Calculated properties

MgScIr<sub>4</sub>Ga<sub>2</sub> (P4/mmm, No. 123), Ir<sub>Ga</sub> (q = 0) (site 1 of 2), 32 atoms/cell | optB88-vdW | average DOS within approximately ±0.4 eV of the Fermi level: 0.385 states/eV per atom
NbWIr<sub>3</sub>Co<sub>3</sub> (Amm2, No. 38), Zn<sub>Co</sub> (site 2 of 2), 1 of 12 replaced | HSE12s | average DOS within approximately ±0.4 eV of the Fermi level: 0.374 states/eV per atom | degree of spin polarisation around E<sub>F</sub>: 8.74 % | cell spin magnetic moment: 20.57 μB | largest on-site spin moment: 2.347 μB
TaNbC (P3m1, No. 156) | r2SCAN+SOC | average DOS within approximately ±0.4 eV of the Fermi level: 0.289 states/eV per atom
SrZnSn<sub>2</sub> (P2<sub>1</sub>/m, No. 11) | HSE06 hybrid DFT | average DOS within approximately ±0.4 eV of the Fermi level: 0.201 states/eV per atom